Calculated properties

At the HSE06 hybrid DFT level, half-Heusler LiCdP shows a lattice constant a of 6.089 Å. Experiment gives it a = 6.087 Å (MgAgAs type).